DFT results

AgCd₂BS₄ in Pmn2₁ (temperature: 300, mass of: Cd, mass: 200.6) was studied in Boltzmann equation in r2SCAN, with Cd's mass set to 200.6, where its mean lattice thermal conductivity at 300 K by the Boltzmann equation in r2SCAN, with one element's mass changed equals 1.44 W/(m K), its lattice thermal conductivity in its best direction at 300 K by the Boltzmann equation in r2SCAN, with one element's mass changed equals 1.57 W/(m K), its lattice thermal conductivity in its worst direction at 300 K by the Boltzmann equation in r2SCAN, with one element's mass changed equals 1.34 W/(m K), its ratio of the best direction's lattice thermal conductivity to the worst's at 300 K by the Boltzmann equation in r2SCAN, with one element's mass changed equals 1.17, its mean lattice thermal conductivity with one isotope of each element at 300 K by the Boltzmann equation in r2SCAN, with one element's mass changed equals 1.45 W/(m K) and its mean width of the phonons, as a share of their frequency, at 300 K by the Boltzmann equation in r2SCAN, with one element's mass changed equals 2.71 %.
magnesium cadmium tin phosphide (MgCdSn₂P₄) in I4̄ (temperature: 300, mass of: Cd, mass: 300.0) was studied in Boltzmann equation in r2SCAN+rVV10, with Cd's mass set to 300, where its mean lattice thermal conductivity at 300 K by the Boltzmann equation in r2SCAN, with one element's mass changed equals 8.76 W/(m K), its lattice thermal conductivity in its best direction at 300 K by the Boltzmann equation in r2SCAN, with one element's mass changed equals 9.27 W/(m K), its lattice thermal conductivity in its worst direction at 300 K by the Boltzmann equation in r2SCAN, with one element's mass changed equals 7.73 W/(m K), its ratio of the best direction's lattice thermal conductivity to the worst's at 300 K by the Boltzmann equation in r2SCAN, with one element's mass changed equals 1.20, its mean lattice thermal conductivity with one isotope of each element at 300 K by the Boltzmann equation in r2SCAN, with one element's mass changed equals 9.33 W/(m K) and its mean width of the phonons, as a share of their frequency, at 300 K by the Boltzmann equation in r2SCAN, with one element's mass changed equals 0.60 %.
SmCrB4 in Pbam (temperature: 300, mass of: Sm, mass: 24.0) was studied in Boltzmann equation in r2SCAN, with Sm's mass set to 24 (remark: without scattering by electrons or spins; metallic, and in good metals electrons carry most of the heat; the lattice part leaves out scattering by electrons, so may be too high), where its mean lattice thermal conductivity at 300 K by the Boltzmann equation in r2SCAN, with one element's mass changed equals 41.86 W/(m K), its lattice thermal conductivity in its best direction at 300 K by the Boltzmann equation in r2SCAN, with one element's mass changed equals 52.53 W/(m K), its lattice thermal conductivity in its worst direction at 300 K by the Boltzmann equation in r2SCAN, with one element's mass changed equals 34.16 W/(m K), its ratio of the best direction's lattice thermal conductivity to the worst's at 300 K by the Boltzmann equation in r2SCAN, with one element's mass changed equals 1.54, its mean lattice thermal conductivity with one isotope of each element at 300 K by the Boltzmann equation in r2SCAN, with one element's mass changed equals 45.21 W/(m K) and its lattice thermal conductivity along a at 300 K by the Boltzmann equation in r2SCAN, with one element's mass changed equals 38.90 W/(m K).
Within Boltzmann equation in r2SCAN+rVV10, with S's mass set to 79, In₄Se₃S in Cm (temperature: 300, mass of: S, mass: 79.0) is found to have a mean lattice thermal conductivity at 300 K by the Boltzmann equation in r2SCAN, with one element's mass changed of 7.76 W/(m K), a lattice thermal conductivity in its best direction at 300 K by the Boltzmann equation in r2SCAN, with one element's mass changed of 11.37 W/(m K), a lattice thermal conductivity in its worst direction at 300 K by the Boltzmann equation in r2SCAN, with one element's mass changed of 1.55 W/(m K), a ratio of the best direction's lattice thermal conductivity to the worst's at 300 K by the Boltzmann equation in r2SCAN, with one element's mass changed of 7.36, a mean lattice thermal conductivity with one isotope of each element at 300 K by the Boltzmann equation in r2SCAN, with one element's mass changed of 7.87 W/(m K) and a mean width of the phonons, as a share of their frequency, at 300 K by the Boltzmann equation in r2SCAN, with one element's mass changed of 0.90 %.
magnesium beryllium telluride (MgBe₂Te₃) in Cmc2₁ (temperature: 300, mass of: Be, mass: 112.4) was studied in Boltzmann equation in r2SCAN+rVV10, with Be's mass set to 112.4, where its mean lattice thermal conductivity at 300 K by the Boltzmann equation in r2SCAN, with one element's mass changed equals 9.31 W/(m K), its lattice thermal conductivity in its best direction at 300 K by the Boltzmann equation in r2SCAN, with one element's mass changed equals 9.98 W/(m K), its lattice thermal conductivity in its worst direction at 300 K by the Boltzmann equation in r2SCAN, with one element's mass changed equals 8.60 W/(m K), its ratio of the best direction's lattice thermal conductivity to the worst's at 300 K by the Boltzmann equation in r2SCAN, with one element's mass changed equals 1.16, its mean lattice thermal conductivity with one isotope of each element at 300 K by the Boltzmann equation in r2SCAN, with one element's mass changed equals 9.52 W/(m K) and its mean width of the phonons, as a share of their frequency, at 300 K by the Boltzmann equation in r2SCAN, with one element's mass changed equals 0.60 %.
hexagonal BaAl2O4 in P63 (temperature: 300, mass of: Al, mass: 69.7) was studied in Boltzmann equation in r2SCAN, with Al's mass set to 69.7, where its mean lattice thermal conductivity at 300 K by the Boltzmann equation in r2SCAN, with one element's mass changed equals 1.18 W/(m K), its lattice thermal conductivity in its best direction at 300 K by the Boltzmann equation in r2SCAN, with one element's mass changed equals 1.69 W/(m K), its lattice thermal conductivity in its worst direction at 300 K by the Boltzmann equation in r2SCAN, with one element's mass changed equals 0.92 W/(m K), its ratio of the best direction's lattice thermal conductivity to the worst's at 300 K by the Boltzmann equation in r2SCAN, with one element's mass changed equals 1.83, its mean lattice thermal conductivity with one isotope of each element at 300 K by the Boltzmann equation in r2SCAN, with one element's mass changed equals 1.18 W/(m K) and its mean width of the phonons, as a share of their frequency, at 300 K by the Boltzmann equation in r2SCAN, with one element's mass changed equals 5.71 %.
Within Boltzmann equation in r2SCAN, with Te's mass set to 79, Cu₂In₂TeS₃ in C2 (temperature: 300, mass of: Te, mass: 79.0) is found to have a mean lattice thermal conductivity at 300 K by the Boltzmann equation in r2SCAN, with one element's mass changed of 6.89 W/(m K), a lattice thermal conductivity in its best direction at 300 K by the Boltzmann equation in r2SCAN, with one element's mass changed of 7.20 W/(m K), a lattice thermal conductivity in its worst direction at 300 K by the Boltzmann equation in r2SCAN, with one element's mass changed of 6.55 W/(m K), a ratio of the best direction's lattice thermal conductivity to the worst's at 300 K by the Boltzmann equation in r2SCAN, with one element's mass changed of 1.10, a mean lattice thermal conductivity with one isotope of each element at 300 K by the Boltzmann equation in r2SCAN, with one element's mass changed of 6.92 W/(m K) and a mean width of the phonons, as a share of their frequency, at 300 K by the Boltzmann equation in r2SCAN, with one element's mass changed of 2.85 %.
Within Boltzmann equation in r2SCAN, with Se's mass set to 32, Mg3ZnSe4 in P-43m (temperature: 300, mass of: Se, mass: 32.0) is found to have a mean lattice thermal conductivity at 300 K by the Boltzmann equation in r2SCAN, with one element's mass changed of 13.21 W/(m K), a lattice thermal conductivity in its best direction at 300 K by the Boltzmann equation in r2SCAN, with one element's mass changed of 13.21 W/(m K), a lattice thermal conductivity in its worst direction at 300 K by the Boltzmann equation in r2SCAN, with one element's mass changed of 13.21 W/(m K), a ratio of the best direction's lattice thermal conductivity to the worst's at 300 K by the Boltzmann equation in r2SCAN, with one element's mass changed of 1.00, a mean lattice thermal conductivity with one isotope of each element at 300 K by the Boltzmann equation in r2SCAN, with one element's mass changed of 13.89 W/(m K) and a mean width of the phonons, as a share of their frequency, at 300 K by the Boltzmann equation in r2SCAN, with one element's mass changed of 0.96 %.